Computed values

TiSiS (space group I4/mmm) was studied in PBEsol, where its cell volume per atom equals 14.6 Å³ per atom.
InK₂RbP₂ (space group Ibam) was studied in r2SCAN+rVV10, where its D_calc equals 2.91 g/cm³, its E_hull (compound itself excluded from the hull) equals 26 meV per atom and its cohesive energy (E_coh) equals 2.58 eV/atom.
YbAg5 (space group F-43m) was studied in r2SCAN, where its E_hull (compound itself excluded from the hull) equals 10 meV per atom and its DOS(EF) equals 0.54 per eV per atom.
Y₄PSe₃ (space group I4/mmm) was studied in r2SCAN, where its D_calc equals 5.47 g/cm³, its E_hull (compound itself excluded from the hull) equals 17 meV per atom, its cohesive energy (E_coh) equals 5.46 eV/atom and its DOS(EF) equals 0.37 per eV per atom.
BiLiCl₄ (space group P2₁/c) was studied in r2SCAN+rVV10, where its calculated bandgap equals 2.96 eV.
Within HSE06, AgYTe2 (space group P-421m) is found to have a calculated min. direct gap of 1.51 eV.
Within r2SCAN, rock-salt ThN (space group Fm-3m) is found to have a D_calc of 11.83 g/cm³, a cohesive energy (E_coh) of 7.09 eV/atom and a DOS(EF) of 0.51 per eV per atom. In the lab, it shows a density of 11.91 g/cm³ (B1) and a cohesive energy of 1426 kJ/mol (heats of formation).
Within HSE06, Rb₂P₃ (space group Fmmm) is found to have a calculated min. direct gap of 1.37 eV.